First-principles data

Crystal	System	Theory	Remark	Result
Ti–Ag pair (neutral atoms, isolated)	ΔE = E<sub>pair</sub> − ΣE_atom, lowest electronic state identified	scalar-relativistic ωB97M-V	not checked against measurements	interaction energy at a separation of 1.2 Å 52.50 eV; interaction energy at a separation of 1.3 Å 34.10 eV; interaction energy at a separation of 1.4 Å 22.26 eV; interaction energy at a separation of 1.5 Å 14.56 eV; interaction energy at a separation of 1.6 Å 9.586 eV; interaction energy at a separation of 1.8 Å 3.921 eV
Be–Tl pair (neutral atoms, isolated)	ΔE = E<sub>pair</sub> − ΣE_atom, lowest electronic state identified	scalar-relativistic PBE0	not checked against measurements	interaction energy at a separation of 0.15 Å 9333.3 eV; interaction energy at a separation of 0.2 Å 5186.0 eV; interaction energy at a separation of 0.25 Å 3211.9 eV; interaction energy at a separation of 0.3 Å 2125.2 eV; interaction energy at a separation of 0.35 Å 1455.1 eV; interaction energy at a separation of 0.4 Å 1023.3 eV
an isolated pair of neutral C and Ir atoms	lowest electronic state found, relative to the separate atoms	scalar-relativistic MP2	not checked against measurements; lacks spin-orbit coupling, which matters here; far from CCSD(T), as second order isn't enough	interaction energy at a separation of 1.4 Å -5.960 eV
an isolated pair of neutral Ar and Sr atoms	lowest electronic state found, relative to the separate atoms	scalar-relativistic ωB97M-V	not checked against measurements	interaction energy at a separation of 0.25 Å 7541.5 eV; interaction energy at a separation of 0.3 Å 4935.9 eV; interaction energy at a separation of 0.35 Å 3429.0 eV; interaction energy at a separation of 0.4 Å 2472.7 eV; interaction energy at a separation of 0.45 Å 1765.1 eV; interaction energy at a separation of 0.5 Å 1286.0 eV
an isolated pair of neutral B and Sn atoms	lowest electronic state found, relative to the separate atoms	scalar-relativistic ωB97M-V	not checked against measurements	interaction energy at a separation of 0.4 Å 993.8 eV; interaction energy at a separation of 0.45 Å 737.2 eV; interaction energy at a separation of 0.5 Å 556.9 eV; interaction energy at a separation of 0.6 Å 320.7 eV; interaction energy at a separation of 0.7 Å 188.3 eV; interaction energy at a separation of 0.8 Å 114.5 eV
Ne–Pt pair (neutral atoms, isolated)	ΔE = E<sub>pair</sub> − ΣE_atom, lowest electronic state identified	scalar-relativistic r2SCAN	not checked against measurements; lacks spin-orbit coupling, which matters here	interaction energy at a separation of 0.9 Å 138.5 eV; interaction energy at a separation of 1 Å 86.30 eV; interaction energy at a separation of 1.1 Å 53.36 eV; interaction energy at a separation of 1.2 Å 32.66 eV; interaction energy at a separation of 1.3 Å 19.83 eV; interaction energy at a separation of 1.4 Å 12.01 eV
Zr–Ag pair (neutral atoms, isolated)	ΔE = E<sub>pair</sub> − ΣE_atom, lowest electronic state identified	scalar-relativistic CCSD(T)	not checked against measurements	interaction energy at a separation of 0.9 Å 330.1 eV; interaction energy at a separation of 1 Å 202.6 eV; interaction energy at a separation of 1.1 Å 127.6 eV; interaction energy at a separation of 1.2 Å 81.89 eV; interaction energy at a separation of 1.3 Å 53.10 eV; interaction energy at a separation of 1.4 Å 34.66 eV
N–Xe pair (neutral atoms, isolated)	ΔE = E<sub>pair</sub> − ΣE_atom, lowest electronic state identified	scalar-relativistic PBE0	not checked against measurements	interaction energy at a separation of 3 Å 0.093 eV; interaction energy at a separation of 3.25 Å 0.031 eV
He–Hg pair (neutral atoms, isolated)	ΔE = E<sub>pair</sub> − ΣE_atom, lowest electronic state identified	scalar-relativistic Hartree-Fock	not checked against measurements	interaction energy at a separation of 2.4 Å 0.385 eV; interaction energy at a separation of 2.6 Å 0.225 eV; interaction energy at a separation of 2.8 Å 0.131 eV; interaction energy at a separation of 3 Å 0.076 eV
an isolated pair of neutral Be and Ne atoms	lowest electronic state found, relative to the separate atoms	scalar-relativistic MP2	not checked against measurements	interaction energy at a separation of 0.6 Å 82.26 eV; interaction energy at a separation of 0.7 Å 46.40 eV; interaction energy at a separation of 0.8 Å 26.48 eV; interaction energy at a separation of 0.9 Å 15.44 eV; interaction energy at a separation of 1 Å 9.290 eV; interaction energy at a separation of 1.1 Å 5.851 eV
Si–Ru pair (neutral atoms, isolated)	ΔE = E<sub>pair</sub> − ΣE_atom, lowest electronic state identified	scalar-relativistic MP2	not checked against measurements	interaction energy at a separation of 1.1 Å 57.55 eV; interaction energy at a separation of 1.2 Å 33.54 eV; interaction energy at a separation of 1.3 Å 18.92 eV; interaction energy at a separation of 1.8 Å -3.244 eV; interaction energy at a separation of 2 Å -5.059 eV
S–Br pair (neutral atoms, isolated)	ΔE = E<sub>pair</sub> − ΣE_atom, lowest electronic state identified	scalar-relativistic LDA	not checked against measurements	interaction energy at a separation of 0.5 Å 1115.0 eV; interaction energy at a separation of 0.6 Å 617.9 eV; interaction energy at a separation of 0.7 Å 368.9 eV; interaction energy at a separation of 0.8 Å 235.7 eV; interaction energy at a separation of 0.9 Å 155.6 eV; interaction energy at a separation of 1 Å 102.9 eV
an isolated pair of neutral He and V atoms	lowest electronic state found, relative to the separate atoms	scalar-relativistic MP2	not checked against measurements	interaction energy at a separation of 2.2 Å 0.175 eV; interaction energy at a separation of 2.4 Å 0.134 eV
Ca–Au pair (neutral atoms, isolated)	ΔE = E<sub>pair</sub> − ΣE_atom, lowest electronic state identified	scalar-relativistic r2SCAN	not checked against measurements	interaction energy at a separation of 1.3 Å 40.97 eV; interaction energy at a separation of 1.4 Å 26.17 eV; interaction energy at a separation of 1.5 Å 16.57 eV; interaction energy at a separation of 1.6 Å 10.11 eV; interaction energy at a separation of 1.8 Å 2.813 eV; interaction energy at a separation of 2 Å -0.579 eV
Ag–W pair (neutral atoms, isolated)	ΔE = E<sub>pair</sub> − ΣE_atom, lowest electronic state identified	scalar-relativistic LDA	not checked against measurements; lacks spin-orbit coupling, which matters here	interaction energy at a separation of 1.1 Å 152.8 eV; interaction energy at a separation of 1.2 Å 96.07 eV; interaction energy at a separation of 1.3 Å 60.71 eV; interaction energy at a separation of 1.4 Å 38.45 eV; interaction energy at a separation of 1.5 Å 24.01 eV; interaction energy at a separation of 1.6 Å 14.60 eV
Re–Pt pair (neutral atoms, isolated)	ΔE = E<sub>pair</sub> − ΣE_atom, lowest electronic state identified	scalar-relativistic LDA	not checked against measurements	interaction energy at a separation of 0.45 Å 7668.6 eV; interaction energy at a separation of 0.5 Å 5369.4 eV; interaction energy at a separation of 0.6 Å 2723.9 eV; interaction energy at a separation of 0.7 Å 1493.5 eV; interaction energy at a separation of 0.8 Å 853.4 eV; interaction energy at a separation of 0.9 Å 501.0 eV
Co–Zr pair (neutral atoms, isolated)	ΔE = E<sub>pair</sub> − ΣE_atom, lowest electronic state identified	scalar-relativistic PBE0	not checked against measurements	interaction energy at a separation of 0.25 Å 10946.4 eV; interaction energy at a separation of 0.3 Å 7134.5 eV; interaction energy at a separation of 0.35 Å 4747.4 eV; interaction energy at a separation of 0.4 Å 3306.3 eV; interaction energy at a separation of 0.45 Å 2365.6 eV; interaction energy at a separation of 0.5 Å 1723.0 eV
C–Nb pair (neutral atoms, isolated)	ΔE = E<sub>pair</sub> − ΣE_atom, lowest electronic state identified	scalar-relativistic LDA	not checked against measurements	interaction energy at a separation of 0.125 Å 11337.0 eV; interaction energy at a separation of 0.15 Å 8182.9 eV; interaction energy at a separation of 0.2 Å 4785.5 eV; interaction energy at a separation of 0.25 Å 3093.6 eV; interaction energy at a separation of 0.3 Å 2058.7 eV; interaction energy at a separation of 0.35 Å 1404.7 eV
single gas-phase pair of neutral As atoms	ΔE = E<sub>pair</sub> − ΣE_atom, lowest electronic state identified	scalar-relativistic r2SCAN	not checked against measurements	interaction energy at a separation of 0.25 Å 11020.8 eV; interaction energy at a separation of 0.3 Å 7180.8 eV; interaction energy at a separation of 0.35 Å 4758.6 eV; interaction energy at a separation of 0.4 Å 3308.1 eV; interaction energy at a separation of 0.45 Å 2373.5 eV; interaction energy at a separation of 0.5 Å 1725.9 eV
Si–Hf pair (neutral atoms, isolated)	ΔE = E<sub>pair</sub> − ΣE_atom, lowest electronic state identified	scalar-relativistic LDA	not checked against measurements	interaction energy at a separation of 0.6 Å 775.7 eV; interaction energy at a separation of 0.7 Å 453.2 eV; interaction energy at a separation of 0.8 Å 282.2 eV
an isolated pair of neutral Ba and W atoms	lowest electronic state found, relative to the separate atoms	scalar-relativistic ωB97M-V	not checked against measurements	interaction energy at a separation of 0.4 Å 8688.2 eV; interaction energy at a separation of 0.45 Å 6011.8 eV; interaction energy at a separation of 0.5 Å 4309.7 eV; interaction energy at a separation of 0.6 Å 2372.7 eV; interaction energy at a separation of 0.7 Å 1362.9 eV; interaction energy at a separation of 0.8 Å 809.1 eV
Sr–Rh pair (neutral atoms, isolated)	ΔE = E<sub>pair</sub> − ΣE_atom, lowest electronic state identified	scalar-relativistic r2SCAN	not checked against measurements	interaction energy at a separation of 0.3 Å 10281.4 eV; interaction energy at a separation of 0.35 Å 6963.9 eV; interaction energy at a separation of 0.4 Å 4952.4 eV; interaction energy at a separation of 0.45 Å 3482.9 eV; interaction energy at a separation of 0.5 Å 2500.4 eV; interaction energy at a separation of 0.6 Å 1400.3 eV
P–Nb pair (neutral atoms, isolated)	ΔE = E<sub>pair</sub> − ΣE_atom, lowest electronic state identified	scalar-relativistic MP2	not checked against measurements	interaction energy at a separation of 1.3 Å 26.98 eV; interaction energy at a separation of 1.4 Å 16.24 eV; interaction energy at a separation of 1.5 Å 8.728 eV; interaction energy at a separation of 1.6 Å 3.485 eV; interaction energy at a separation of 1.8 Å -2.263 eV; interaction energy at a separation of 2 Å -4.246 eV
an isolated pair of neutral F and Se atoms	lowest electronic state found, relative to the separate atoms	scalar-relativistic PBE0	not checked against measurements	interaction energy at a separation of 0.45 Å 846.7 eV; interaction energy at a separation of 0.5 Å 623.0 eV; interaction energy at a separation of 0.6 Å 360.0 eV; interaction energy at a separation of 0.7 Å 215.6 eV; interaction energy at a separation of 0.8 Å 125.5 eV; interaction energy at a separation of 0.9 Å 70.89 eV